Simulation summary

Nb₄Al₃ (Cmmm) by GGA-PBEsol -> D(E) averaged from about 0.4 eV below to about 0.4 eV above EF 0.817 states/eV per atom
ZnIn₂GeN₄ (100) surface (I-42m), film 7.1 angstroms in thickness by HSE -> electron affinity χ 6.06 eV